crystal  symmetry  theory  volume-normalised absorption cross-section of a small spherical particle in water over 400–700 nm [μm²/μm³]  volume-normalised absorption cross-section of a small spherical particle in water over 700–1350 nm [μm²/μm³]
NbWMo$_{2}$  Fm$\bar{3}$m  r2SCAN  11  3.8
PrOs2  Fd-3m  r2SCAN  9.9  2.5
LuFeC2  Amm2  r2SCAN  14  7.0
Ca2NiCu3Ga4  P-4m2  r2SCAN  24  3.9